We ran r²SCAN on rescaled PBEsol geometries on a suspended (111)-oriented film, 0.68 nm in thickness, of Pt [Fm$\bar{3}$m] (3 atomic layers, with 7.5 N atoms/nm² adsorbed in an ordered layer on the top face) and found that its density of states at the Fermi level (per atom of the conductor) is 1.19 states/(eV atom).

We ran a mean-field microkinetic model on rev-vdW-DF2 (worse than guessing on published processes) on thermal ALD of Mo on Mo(321) from MoO2(acac)2, then N2H4 (doses: 10 Pa for 2 s then 100 Pa for 10 s, with 5 s purges, acac: acetylacetonate) (remark: this model missed its lab check; every site acts as a step edge in the model; the precursor already loosens a ligand as it lands; the model has no sink for the precursor's carbon, so any that stays limits growth; saturation is unsure, as dense layers rebuild the surface; no growth of Mo, with solid C favoured; that may be false, as this functional puts deposition too far uphill) and found that its net Mo growth per cycle (100 °C) is 0.00 atoms/nm², its net Mo growth per cycle (200 °C) is 0.00 atoms/nm² and its net Mo growth per cycle (300 °C) is 0.0067 atoms/nm².

We ran HSE06 on r²SCAN geometries on a Ga atom (bonded to 4 O at 1.79 to 1.92 Å) in amorphous In-Ga oxide (In:Ga = 1:2) (defect-free, quenched sample 7) (remark: such values missed their lab check; a learned potential made the glass) and found that its quadrupole coupling C_Q of ⁷¹Ga is 30.9 MHz.

When an O atom (bonded to 2 Ga and 1 Zn; to 1 In, 1 Ga and 1 Zn without the defect; 2.47 Å from the defect) at an O vacancy with one H 3.0 Å away (charge -1; as H on metal; the missing O was bonded to 1 In, 1 Ga and 1 Zn; the metals nearest to the vacant site are Zn at 1.6 Å, In at 2.0 Å, Ga at 2.5 Å, Zn at 3.1 Å and Zn at 3.5 Å) in a-InGaZnO$_{4}$ obtained at a quenching rate of 270 K ps⁻¹ is calculated with HSE06 on r²SCAN geometries (remark: such values missed their lab check; a learned potential made the glass; it may ionize in a larger cell; metals trap two of the electrons, and in HSE06 such forms are almost never as stable as charge +1; includes a lasting rearrangement of the glass), the quadrupole coupling C_Q of ¹⁷O is 5.34 MHz.

When the reaction Ga(CH3)3(g) + H* → Ga(CH3)2* + CH4(g) (exchange with a surface group; the two bonds swap partners) at a surface Ge atom on H-covered Ge(110) (1.36 nm² cell) is calculated with transition-state theory on rev-vdW-DF2//r²SCAN+rVV10 (remark: not checked against measurements), the log10 of the rate of crossing the barrier in s⁻¹ (from the gas at 1 Torr, per free site, 300 °C) is -6.1, the log10 of the rate of crossing the barrier in s⁻¹ (from the gas at 1 Torr, per free site, 400 °C) is -5.2, the log10 of the rate of crossing the barrier in s⁻¹ (from the gas at 1 Torr, per free site, 500 °C) is -4.5, the log10 of the rate constant of crossing the barrier in s⁻¹ (from the adsorbed state, 300 °C) is 3.2, the log10 of the rate constant of crossing the barrier in s⁻¹ (from the adsorbed state, 400 °C) is 4.5 and the log10 of the rate constant of crossing the barrier in s⁻¹ (from the adsorbed state, 500 °C) is 5.4.

We ran optB88-vdW//rev-vdW-DF2 on the reaction Al(CH$_{3}$CH(CH$_{2}$)CH$_{3}$)3I* → Al(CH$_{3}$CH(CH$_{2}$)CH$_{3}$)3* + I* on Al-terminated D023-ZrAl$_{3}$(110) (remark: the same calculation in rev-vdW-DF2 missed its lab check; an adsorbate has partly split; a reactant or product has no intact minimum) and found that its activation barrier from the adsorbed reactant is 0.53 eV.

When N at the Σ9 (114)[1$\bar{1}$0] symmetric tilt boundary in face-centred cubic Ir (interstitial, 3.19 solute atoms per nm²) is calculated with PBEsol + Landauer transport (remark: the same calculation in r2SCAN missed its lab check on pure metals' clean boundaries; a lower structure may exist; may not be converged), the specific resistance added to the clean boundary's is 0.057 fΩ m², the specific resistance is 0.600 fΩ m², the mean electron reflection probability is 55.3 % and the Landauer conductance per area is 0.9227 ×10¹⁵ S/m².

When the formation of MoBr* and HBr* from MoBr$_{2}$* and H* on Si-terminated MoSi$_{2}$(10$\bar{1}$1) (hexagonal phase) is calculated with rev-vdW-DF2 (remark: this method missed its lab check), the activation barrier from the separately adsorbed reactants is 1.29 eV.

When a ferroelectric o-phase (Pca21) HfO$_{2}$ (001) layer between two grounded Mo (110) contacts (8 cation planes thick, bcc Mo strained to fit the film, abrupt single-domain model, polarization counted from cubic fluorite, with 1/2 H added for each outermost cation at its top interface, at the bottom electrode) is calculated with TASK on r²SCAN+rVV10 geometries (remark: the same calculation in r2SCAN+rVV10 missed its lab check; includes any change in the interface's bonding), the change in the electron barrier on polarization switching (pointing away from the electrode minus toward it) is -0.46 eV.

We ran r²SCAN+rVV10 on the reaction SiH3* + H* → SiH2* + H2(g) (elimination from an adsorbed fragment; the group's H leaves with the other site's H) at two bonded surface atoms (In-H and N-SiH3) on otherwise clean InN(10-10) (1.61 nm² cell) (remark: not checked against measurements) and found that its reaction energy (to the separated products) is 2.17 eV, its reaction energy (to the adsorbed products, before desorption) is 1.97 eV and its desorption energy of the gaseous product is 0.20 eV.

We ran HSE06 on interstitial O near the interface of HfO2/SiO2 on Si0.75Ge0.25(001) strained to Si (0.0 Å into the Si0.75Ge0.25 from interface 1, the upper (001) face of Si0.75Ge0.25 against SiO2, bonded to 2 Si at charge 0, bonded to 2 Si at charge -2) (remark: one site in one model; its rebonding leaves an atom further out short of a bond; this method missed its lab check) and found that its isotropic Ge-73 hyperfine coupling of the atom with the most spin (charge state -1) is -147.7 MHz.

We ran ωB97M-V/C-PCM//B3LYP-D4 on H$_{3}$PO$_{4}$-induced Ti–N bond rupture in the oxidized titanium nitride surface model TiF$_{3}$-NHTi(OH)$_{3}$ under aqueous conditions (3 further explicit waters, etchant at 1 mol/L, a path on which the metal first binds the new group) (remark: this method missed its lab check; the change with temperature is unreliable; rough, as its top isn't a saddle; the metal has fewer neighbors than in many solids, so may react far more easily than its film; the metal may hold too few waters; ωB97M-V's barriers on metals are below measured ones; forms with a further bridge, which can be much lower, were left out) and found that its log10 of the Eyring rate per bond in s⁻¹ (80 °C, 1 mol/L of etchant) is 8.4 and its log10 of the Eyring rate per bond in s⁻¹ (160 °C, 1 mol/L of etchant) is 9.5.